Computed values

gas-phase dissociative ionization e⁻ + Hf(tBu)(OMe)3 → Hf(tBu)(OMe)2⁺ + OCH3 + 2 e⁻; r²SCAN-D4//ωB97X-D3(BJ) (remark: not checked against measurements); 0 K thermochemical limit for the reaction 10.58 eV
low-density a-InGaZnO4 (ρ = 5.53 g/cm³), H atom (of a hydroxyl; nearest O at 0.973 and 1.96 Å; its O has Zn at 2.05 Å (which has 3 O), In at 2.14 Å (5 O)) at interstitial H (charge -1; as a hydroxyl; nearest metals Zn at 2.6 Å, In at 2.8 Å, Ga at 2.9 Å, Ga at 2.9 Å and In at 3.1 Å); DFT (r2SCAN) (remark: such values missed their lab check, which had only other elements; a learned potential made the glass; it may ionize in a larger cell; metals trap two of the electrons, and in HSE06 such forms are almost never as stable as charge +1); electric quadrupole coupling constant C_Q of the ²H nucleus 0.270 MHz; EFG tensor asymmetry 0.03
single Cs atom on free-standing graphene with a six-atom hole (one ring); rev-vdW-DF2 on r²SCAN+rVV10 geometries (remark: not checked against measurements; leaving the opening costs more); energy barrier for passing through the monolayer from the landing site 0.45 eV
gas-phase reaction AlCl2(OSiH3) → AlCl2 + OSiH3; CCSD(T)//PBE0-D3(BJ) (remark: not checked against measurements); ΔH_diss(298 K) of the bond 561.1 kJ mol⁻¹
hole-induced peroxide defect (self-trapped holes, net charge +2) in amorphous In-Ga-Zn oxide of atomic ratio In:Ga:Zn = 1:4:1, Fermi level at the conduction band minimum, against the perfect film; DD-PBE0 (remark: a learned potential made the glass; not checked against measurements, and a related check on crystals missed); standard deviation over sites at the top of the valence band of the formation energy (charge +2) 0.39 eV
Au adsorbed on free-standing single-layer InSe; dielectric-dependent range-separated hybrid r²SCAN; most stable charge state for EF at midgap 1 e; stable charge state, max. 1 e; lower end of the range of stable charges -1 e
clean m-HfO2(001), C atom (bonded to 3 H and C; one of 2 alike) of intact adsorbed acetylacetone (enol), coverage 0.95 per nm²; r²SCAN on r²SCAN+rVV10 geometries (remark: the surface is metastable, as it has a lower form; at best metastable, as a reacted form is lower; a bond of the surface opens); Q_Bader of C (ground state) 0.00 e; Bader charge of C with the core hole (hole charge included) -1.10 e; increase in the adsorbate's Bader electron population with the core hole (an overestimate of the charge transfer) 0.18; highest minus lowest initial-state C 1s core-level shift (CLS) among like atoms 0.25 eV
low quartz (silica), Mg(Si), charge -2, C2 symmetry; RPBE at r²SCAN's lattice; mean Mg–O distance (defect Mg to 4 O neighbours) 1.901 Å
wz-GaN:Mg,Zr with 16.7% Mg and 16.7% Zr as percentages of all cation sites, (0001) film at +2% biaxial strain, one quasi-random Ga32Mg8Zr8N48 cell; HSE06 on r²SCAN+rVV10 geometries (remark: this method missed its lab check); computed bandgap (counting any defect levels) 2.80 eV
GaAs(110), with one OH on each top Ga and one H on each top As, etch step *Ga + *OH + HF(g) + H2O(g) → *Ga-F + H2O(g) + H2O(g) (HF turning OH into H2O, with H2O as the proton's relay), 1.35 nm² cell; ωB97M-V//r²SCAN+rVV10 (remark: not checked against measurements; the surface is metastable, as it has a lower form); E(TS) − E(adsorbed state) 0.16 eV; transition-state energy relative to the separated reactants -1.07 eV; reverse reaction barrier with the products still adsorbed 0.41 eV
SiO2 on the polar planes of SiC (4H polytype, model 4), C atom (bonded to 1 C at 1.57 Å and 3 Si at 1.94 to 1.95 Å; 1.7 Å from the defect's centre; 3.2 Å into the 4H-SiC from the interface at the C face (000-1) of 4H-SiC) at a Si vacancy (charge +1; spin moment 1 μB; 3.9 Å into the 4H-SiC from the interface at the C face (000-1) of 4H-SiC) in a stack; HSE06 ΔSCF (remark: atoms' shifts narrowly missed their lab check; one small model of the interface; the mean of any spin-split line; atoms move off their sites); C 1s XPS chemical shift from the mean binding energy in the defect-free 4H-SiC interior 1.26 eV
HCN adsorbed on Si-terminated TaSi2(10-12); rev-vdW-DF2 (remark: this method missed its lab check on binding energies); G_ads (harmonic), 10 Pa, 200 °C -0.77 eV; G_ads (harmonic), 10 Pa, 300 °C -0.51 eV; G_ads (harmonic), 10 Pa, 400 °C -0.24 eV
interface between NaCl-type ZrN(001) and fcc Rh(111), listed from the bottom up, matched at 3:5 surface cells, strained by up to 1.2%, each crystal's close-packed rows turned from the last one's by 14°; DFT (r2SCAN) (remark: this method missed its lab check; an idealized interface; it has moments that may be an artifact); work of adhesion between ZrN (bottom) and Rh (top) 2.89 J/m²
GeH + GeH3 dissociation channel of the isolated GeH(GeH3) molecule; CCSD(T)//ωB97X-D3(BJ) (remark: not checked against measurements); bond strength (BDE, 0 K) 2.33 eV
chlorine substituting for oxygen in amorphous indium gallium zinc oxide (In:Ga:Zn = 2:1:1), at an O site originally bonded to Zn at 1.99 Å, Zn at 2.02 Å, In at 2.15 Å, In at 2.17 Å; DD-PBE0 (remark: a learned potential made the glass; not checked against measurements; one site in one model; includes a lasting rearrangement of the glass); (+/-) transition level below the conduction band -0.01 eV
parallel-plate capacitor of wurtzite-type AlN(0001) with both Pt(001) plates grounded, 8 cation planes thick, fcc Pt strained to fit the film, abrupt single-domain model, at the interface that the polarization points toward; r²SCAN+rVV10 (remark: not checked against measurements); interfacial Al–Pt contact density (Al in the film, Pt in the electrode) 17.2 per nm²; closest Al(film)···Pt(electrode) contact 2.48 Å; average Al–Pt contact length (Al in the film, Pt in the electrode) 2.62 Å
clean (100) facet of the cubic polymorph of TaN (distorted structure), C atom (bonded to 3 H and C) of intact adsorbed EtOH, coverage 0.65 per nm²; r²SCAN+rVV10 (remark: the thin slab distorts; the surface is metastable, as it has a lower form); length of the C–H bond 1.09 Å; carbon–carbon bond length 1.51 Å; vertical position with respect to the top non-H surface atom prior to adsorption 3.1 Å
gas-phase reaction TaCl5(OH2) → TaCl5 + H2O; a collision-limit estimate on PBE0-D3(BJ) (remark: not checked against measurements); log10 of an upper bound on the high-pressure rate constant in s⁻¹ at 200 °C 9.4; log10 of an upper bound on the high-pressure rate constant in s⁻¹ at 300 °C 10.6; log10 of an upper bound on the high-pressure rate constant in s⁻¹ at 400 °C 11.4
single gas-phase pair of neutral Be and Sc atoms, lowest electronic state found, relative to the separate atoms; scalar-relativistic CCSD(T) (remark: not checked against measurements); V(r = 0.07 Å) 10725.8 eV; V(r = 0.1 Å) 6353.2 eV; V(r = 0.125 Å) 4480.3 eV; V(r = 0.15 Å) 3327.8 eV; V(r = 0.2 Å) 2013.5 eV; V(r = 0.25 Å) 1296.3 eV
ScSi (space group Cmcm), randomly placed Sc atoms on Si sites, 6.2 per 100 lattice sites, or 12% of the Si sites; DFT (PBEsol); atomic RMSD from ideal lattice sites 0.22 Å; largest principal strain against the perfect crystal at equal volume (in any cell, uncertain by up to 2 points) 2.3 %
gaseous TaCl4I, name: tetrachloroiodotantalum; ωB97X-D3(BJ); zero point energy (ZPE) 0.165 eV; min. harmonic vib. freq. 50 1/cm; largest harmonic wavenumber 421 1/cm
[IrCl(OH)(H2O)4]⁺(aq), octahedral, singlet; ωB97M-V/SMD//B3LYP-D4 with no outer waters; WBI of the Ir-Cl bond 0.57; Wiberg bond order of the Ir–hydroxide bond 0.58; lowest Ir–H2O bond order (Wiberg) 0.28; WBI_max(Ir–OH₂) 0.38
cubic Mo (molybdenum) (space group Im-3m, cubic), Cr(Mo); RPBE + defect scattering theory; Δρ0/c in the dilute limit 0.144 μΩ cm per at.%
amorphous 2:3:1 indium-gallium-zinc oxide, Ga atom (bonded to 5 O at 1.85 to 1.99 Å), defect-free, quenched sample 2; HSE06 on r²SCAN geometries (remark: such values missed their lab check; a learned potential made the glass); gallium-71 quadrupolar coupling C_Q -6.9 MHz
O vacancy near the interface of monoclinic HfO2(001) on amorphous SiO2, 2.2 Å into the amorphous SiO2 from interface 1, total charge 0, reaction: among the atoms of Si-Si + HF, a step that breaks Hf-F, O-Si, Si-F, Si-O and Si-H and forms Si-H and Si-F; HISS (remark: one path at one site in one model; a more direct path may be much lower; not checked against measurements); forward barrier height 2.52 eV; activation energy of the reverse reaction 0.44 eV
TiN(001)/a-SiO2/TiN(001) stack with 1.7 extra O atoms per nm², added C atom (bonded to 3 Si at 1.74 to 1.81 Å; 2.7 Å into the amorphous SiO2 from the electrode's outer plane) at C on O's site (2.7 Å into the amorphous SiO2 from the electrode's outer plane) in a stack; LAK ΔSCF on r²SCAN geometries (remark: atoms' shifts narrowly missed their lab check; one small model of the interface; atoms move off their sites; the oxide's binding energies are probably too high); XPS binding energy of C 1s with respect to the Fermi level, calibrated to a single experimental line 281.97 eV
cubic SiC (silicon carbide) (space group F-43m, cubic), in tension along [110], other stresses relaxed; DFT (PBEsol) (remark: the same calculation in r2SCAN missed its lab check); ideal strength in tension (first peak of the true stress vs. strain curve) 53.3 GPa
gaseous AlF2(NH2), name: amidodifluoroaluminium; B2GP-PLYP-D3(BJ)//ωB97X-D3(BJ) (remark: not checked against measurements); ionization energy (adiabatic) 10.15 eV; adiabatic electron affinity EA_ad 0.25 eV; vertical electron detachment energy of the anion 1.26 eV
tetragonal TiAl (titanium aluminide) (space group P4/mmm, tetragonal), randomly located titanium vacancy defects (V_Ti), 2.9 per 100 lattice sites, or 6% of the Ti sites; DFT (PBEsol); atomic RMSD from ideal lattice sites 0.03 Å; largest principal strain against the perfect crystal at equal volume (in any cell, uncertain by up to 2 points) 0.7 %
a free-standing (11-20) film of 10 cation layers cut from wurtzite (P63mc) AlN, at -2% biaxial strain, bare; r²SCAN+rVV10 (remark: not checked against measurements; the k-mesh can miss a band edge); ionisation energy I (mean of top and bottom faces) 6.05 eV; electron affinity referenced to the mean vacuum level of the two surfaces 2.36 eV; computed bandgap (counting any surface states) 3.70 eV
monolayer NbOCl2 in the NbOI2 structure, at +2% biaxial strain, in a form with the cell's two metals shifted opposite ways, on the polar form's lattice; DFT (r2SCAN) (remark: not checked against measurements); E_rel (reference: polar structure) 15.13 meV per 8-atom cell
cubic C (carbon) (space group Fd-3m, cubic), Na(i), charge +1, no free-carrier scattering, 1e20 defects/cm³; r²SCAN + T-matrix and Boltzmann transport (remark: this method missed its lab check on dopants that give free carriers); lattice thermal conductivity reduction at 300 K 75 %; additional thermal resistivity at 300 K 1.3 m K/kW